First-principles data

## monoclinic GaAlCuAgSe4 [Pm, no. 6]
hybrid DFT (HSE06) results
computed band gap Eg: 1.15 eV